transition-state theory on optB88-vdW//r2SCAN+rVV10 predicts that MoCl5 adsorbed on α-cristobalite SiO2(101) slab terminated by single silanols at a coverage of 4.9 nm⁻² (A = 1.63 nm², P = 10 Pa) (remark: not checked against measurements; includes a surface proton's move) has a log10(equilibrium coverage) of the molecularly adsorbed species at 250 °C, as a fraction of sites and with reactions neglected of -4.5.
transition-state theory on optB88-vdW//r2SCAN+rVV10 predicts that tricarbonyl(trimethylenemethane)ruthenium adsorbed on a full inhibitor layer of pivalic acid (bound by tBuCOOH → C5H9O2* + ½ H2; 3.8 per nm²) on bare Ru(0001) (1.57 nm² cell, gas at 10 Pa) (remark: not checked against measurements; with estimated vibrations) has a log10(equilibrium coverage) of the molecularly adsorbed species at 250 °C, as a fraction of sites and with reactions neglected of -7.0.
transition-state theory on r2SCAN+rVV10 predicts that tris(dimethylamino)silane adsorbed on a full inhibitor layer of butanethiol (bound by BuSH → C4H9* + S* + ½ H2; 2.7 per nm²), less one molecule per cell, on clean W(110) (A = 1.48 nm², P = 10 Pa) (remark: not checked against measurements; with estimated vibrations) has a log10(equilibrium coverage) of the molecularly adsorbed species at 250 °C, as a fraction of sites and with reactions neglected of -6.1.
transition-state theory on HSE06-D3(BJ)//r2SCAN+rVV10 gives (2,4-dimethylpentadienyl)(ethylcyclopentadienyl)ruthenium adsorbed on a full inhibitor layer of acetic acid (bound by AcOH + NH2* → C2H3O2* + NH3; 4.3 per nm²), less one molecule per cell, on amorphous Si3N4 with 4.3 NH2 and 4.3 NH per nm² (1.16 nm² cell, gas at 10 Pa) (remark: not checked against measurements; one patch of a glass that a learned potential made; the slab has a lower form; with estimated vibrations) a log10(equilibrium coverage) of the molecularly adsorbed species at 250 °C, as a fraction of sites and with reactions neglected of -5.6.
transition-state theory on r2SCAN+rVV10 gives tetrakis(dimethylamido)hafnium adsorbed on a full inhibitor layer of 3-hexyne (bound by hexyne → C6H9* + ½ H2; 2.8 per nm²), less one molecule per cell, on bare TiN(100) slab (A = 1.78 nm², P = 10 Pa) (remark: not checked against measurements; its electronic state is in doubt; with estimated vibrations) a log10(equilibrium coverage) of the molecularly adsorbed species at 250 °C, as a fraction of sites and with reactions neglected of -6.0.
transition-state theory on rev-vdW-DF2//r2SCAN+rVV10 gives MoO2Cl2 adsorbed on a full inhibitor layer of (dimethylamino)trimethylsilane (bound by SiMe3(NMe2) + H* → SiC3H9* + C2H7N; 2.7 per nm²) on amorphous Al2O3 with 7.2 OH/nm² (A = 1.11 nm², P = 10 Pa) (remark: not checked against measurements; one patch of a glass that a learned potential made; the slab has a lower form; with estimated vibrations) a log10(equilibrium coverage) of the molecularly adsorbed species at 400 °C, as a fraction of sites and with reactions neglected of -9.5.
transition-state theory on rev-vdW-DF2//r2SCAN+rVV10 predicts that MoCl5 adsorbed on a full inhibitor layer of benzaldehyde (bound by benzaldehyde → C7H5O* + ½ H2; 2.0 per nm²) on clean Mo(110) (A = 1.54 nm², P = 10 Pa) (remark: not checked against measurements; with estimated vibrations) has a log10(equilibrium coverage) of the molecularly adsorbed species at 400 °C, as a fraction of sites and with reactions neglected of 0.0.